At the r²SCAN level, the (010) AgCuNiSn surface (space group Ama2, No. 40) (4.5 Å film) shows an electron work function of 4.50 eV. At the r²SCAN level, the (100) surface of CrRu2 (space group C2/m) (13.9 Å film) shows an electron work function of 4.41 eV. According to optB88-vdW, the (110) SrRhZn surface (space group Pnma, No. 62) (7.7 Å film) has an electron work function of 3.15 eV. According to r2SCAN+D3(BJ), a Cl dopant on a Te site (3-fold site) in a sheet of arsenic telluride (As2Te3) (16.7% Cl) (remark: doubtful) has an electron work function of 5.02 eV. At the PBEsol level, the (100) LaRhNiP2 surface (space group P4/nmm, No. 129) (10.2 Å film) shows an electron work function of 3.98 eV. At the HSE06 level, a (100) film of SrMgAg5 (about 7 Å thick, with Li for the outermost Ag) shows an electron work function of 2.84 eV. At the BEEF-vdW level, the (100) ScPtCu surface (space group I4mm, No. 107) (8.4 Å film) shows an electron work function of 3.99 eV. At the HSE06 level, the (110) B2 LaTl surface (11.1 Å film) shows an electron work function of 2.98 eV.